DFT (r2SCAN) predicts that Au2Zn3Sn2 (P63/mmc) has an interband ε_2 at 0.5 eV of 94, an interband ε_2 at 0.75 eV of 49, an interband ε_2 at 1 eV of 38, an interband ε_2 at 1.25 eV of 39, an interband ε_2 at 1.5 eV of 37 and an interband ε_2 at 2 eV of 31.
DFT (r2SCAN) predicts that BaCu3 (P63/mmc, No. 194) has an interband ε_2 at 0.5 eV of 90, an interband ε_2 at 0.75 eV of 58, an interband ε_2 at 1 eV of 28, an interband ε_2 at 1.25 eV of 19, an interband ε_2 at 1.5 eV of 15 and an interband ε_2 at 2 eV of 7.9.
DFT (r2SCAN) gives CaAu3AlSn (C2/c, No. 15) an interband ε_2 at 0.5 eV of 86, an interband ε_2 at 0.75 eV of 77, an interband ε_2 at 1 eV of 61, an interband ε_2 at 1.25 eV of 45, an interband ε_2 at 1.5 eV of 35 and an interband ε_2 at 2 eV of 20.
DFT (r2SCAN) gives Pd2TiGe (I4/mmm, No. 139) an interband ε_2 at 0.5 eV of 38, an interband ε_2 at 0.75 eV of 38, an interband ε_2 at 1 eV of 50, an interband ε_2 at 1.25 eV of 27, an interband ε_2 at 1.5 eV of 27 and an interband ε_2 at 2 eV of 29.
DFT (r2SCAN) gives Hf3NbSn2C2 (P3m1, No. 156) an interband ε_2 at 0.5 eV of 48, an interband ε_2 at 0.75 eV of 28, an interband ε_2 at 1 eV of 29, an interband ε_2 at 1.25 eV of 23, an interband ε_2 at 1.5 eV of 19 and an interband ε_2 at 2 eV of 15.
DFT (r2SCAN) gives YCu3Al2 (P6/mmm) an interband ε_2 at 3 eV of 12 and an interband ε_2 at 5 eV of 8.1.
DFT (r2SCAN) gives Y2Pd3PtGe4 (P-4m2) an interband ε_2 at 0.5 eV of 66, an interband ε_2 at 0.75 eV of 33, an interband ε_2 at 1 eV of 24, an interband ε_2 at 1.25 eV of 25, an interband ε_2 at 1.5 eV of 20 and an interband ε_2 at 2 eV of 11.
DFT (r2SCAN) gives Ce3Tl (Pm-3m, No. 221) an interband ε_2 at 0.5 eV of 65, an interband ε_2 at 0.75 eV of 64, an interband ε_2 at 1 eV of 61, an interband ε_2 at 1.25 eV of 44, an interband ε_2 at 1.5 eV of 33 and an interband ε_2 at 2 eV of 25.
DFT (r2SCAN) predicts that MgAl5 (Amm2) has an interband ε_2 at 3 eV of 4.7 and an interband ε_2 at 5 eV of 1.0.
DFT (r2SCAN) predicts that Y2CoRhB2N2 (P-4m2, No. 115) has an interband ε_2 at 3 eV of 11 and an interband ε_2 at 5 eV of 5.9.
DFT (r2SCAN) predicts that Sc2ZnIn (Fm-3m, No. 225) has an interband ε_2 at 0.5 eV of 26, an interband ε_2 at 0.75 eV of 10, an interband ε_2 at 1 eV of 17, an interband ε_2 at 1.25 eV of 34, an interband ε_2 at 1.5 eV of 28 and an interband ε_2 at 2 eV of 21.
DFT (r2SCAN) predicts that HfTi2Si (Cmcm, No. 63) has an interband ε_2 at 3 eV of 14 and an interband ε_2 at 5 eV of 7.6.
DFT (r2SCAN) predicts that La3Ni2Zn2Si4 (Immm, No. 71) has an interband ε_2 at 0.5 eV of 72, an interband ε_2 at 0.75 eV of 29, an interband ε_2 at 1 eV of 16, an interband ε_2 at 1.25 eV of 16, an interband ε_2 at 1.5 eV of 15 and an interband ε_2 at 2 eV of 16.
DFT (r2SCAN) gives BaIr2In8 (C2/m, No. 12) an interband ε_2 at 3 eV of 15 and an interband ε_2 at 5 eV of 6.6.
DFT (r2SCAN) predicts that Ti2NbN (R-3m, No. 166) has an interband ε_2 at 0.5 eV of 51, an interband ε_2 at 0.75 eV of 59, an interband ε_2 at 1 eV of 43, an interband ε_2 at 1.25 eV of 29, an interband ε_2 at 1.5 eV of 21 and an interband ε_2 at 2 eV of 20.
DFT (r2SCAN) predicts that Ti4GaP (P4/mcc, No. 124) has an interband ε_2 at 0.5 eV of 66, an interband ε_2 at 0.75 eV of 48, an interband ε_2 at 1 eV of 36, an interband ε_2 at 1.25 eV of 30, an interband ε_2 at 1.5 eV of 27 and an interband ε_2 at 2 eV of 22.
DFT (r2SCAN) predicts that La2Pd3GaSn4 (P-4m2, No. 115) has an interband ε_2 at 3 eV of 12 and an interband ε_2 at 5 eV of 8.2.
DFT (r2SCAN) gives ScZr3 (Pmm2, No. 25) an interband ε_2 at 3 eV of 15 and an interband ε_2 at 5 eV of 7.3.
DFT (r2SCAN) predicts that NbW2Mo (Fm-3m, No. 225) has an interband ε_2 at 3 eV of 22 and an interband ε_2 at 5 eV of 24.
DFT (r2SCAN) gives Mg3Rh2Zn4 (C2/m, No. 12) an interband ε_2 at 3 eV of 16 and an interband ε_2 at 5 eV of 7.2.
DFT (r2SCAN) predicts that SrIrGe2 (Cmcm, No. 63) has an interband ε_2 at 0.5 eV of 39, an interband ε_2 at 0.75 eV of 31, an interband ε_2 at 1 eV of 27, an interband ε_2 at 1.25 eV of 27, an interband ε_2 at 1.5 eV of 19 and an interband ε_2 at 2 eV of 14.
DFT (r2SCAN) predicts that Sc6Sn2CN (P4/mmm, No. 123) has an interband ε_2 at 0.5 eV of 2.3, an interband ε_2 at 0.75 eV of 2.2, an interband ε_2 at 1 eV of 14, an interband ε_2 at 1.25 eV of 28, an interband ε_2 at 1.5 eV of 17 and an interband ε_2 at 2 eV of 10.
DFT (r2SCAN) predicts that LaPtAuCd2 (I4mm, No. 107) has an interband ε_2 at 3 eV of 11 and an interband ε_2 at 5 eV of 6.5.
DFT (r2SCAN) gives NbNi9Ga2 (P4/mmm, No. 123) an interband ε_2 at 0.5 eV of 35, an interband ε_2 at 0.75 eV of 52, an interband ε_2 at 1 eV of 62, an interband ε_2 at 1.25 eV of 69, an interband ε_2 at 1.5 eV of 60 and an interband ε_2 at 2 eV of 27.
DFT (r2SCAN) gives FePd6Cu (P4/mmm, No. 123) an interband ε_2 at 3 eV of 11 and an interband ε_2 at 5 eV of 5.2.
DFT (r2SCAN) gives Ca4Pt2Cu (R-3m, No. 166) an interband ε_2 at 3 eV of 6.2 and an interband ε_2 at 5 eV of 4.4.
DFT (r2SCAN) predicts that LaGa2Sn (P4/mmm, No. 123) has an interband ε_2 at 0.5 eV of 60, an interband ε_2 at 0.75 eV of 46, an interband ε_2 at 1 eV of 36, an interband ε_2 at 1.25 eV of 39, an interband ε_2 at 1.5 eV of 38 and an interband ε_2 at 2 eV of 25.
DFT (r2SCAN) predicts that Pd2Au3Sn2 (C2/m, No. 12) has an interband ε_2 at 0.5 eV of 64, an interband ε_2 at 0.75 eV of 50, an interband ε_2 at 1 eV of 39, an interband ε_2 at 1.25 eV of 31, an interband ε_2 at 1.5 eV of 29 and an interband ε_2 at 2 eV of 18.
DFT (r2SCAN) gives NiCuSb4 (P21/c) an interband ε_2 at 3 eV of 17 and an interband ε_2 at 5 eV of 5.3.
DFT (r2SCAN) predicts that SrPtGe (P213, No. 198) has an interband ε_2 at 0.5 eV of 18, an interband ε_2 at 0.75 eV of 27, an interband ε_2 at 1 eV of 27, an interband ε_2 at 1.25 eV of 22, an interband ε_2 at 1.5 eV of 17 and an interband ε_2 at 2 eV of 17.
DFT (r2SCAN) predicts that BaMgIrGa2 (P4/mmm, No. 123) has an interband ε_2 at 0.5 eV of 5.1, an interband ε_2 at 0.75 eV of 6.3, an interband ε_2 at 1 eV of 6.0, an interband ε_2 at 1.25 eV of 7.7, an interband ε_2 at 1.5 eV of 11 and an interband ε_2 at 2 eV of 13.
DFT (r2SCAN) gives Ti2Pd3Au6 (C2/m, No. 12) an interband ε_2 at 0.5 eV of 63, an interband ε_2 at 0.75 eV of 45, an interband ε_2 at 1 eV of 32, an interband ε_2 at 1.25 eV of 29, an interband ε_2 at 1.5 eV of 26 and an interband ε_2 at 2 eV of 26.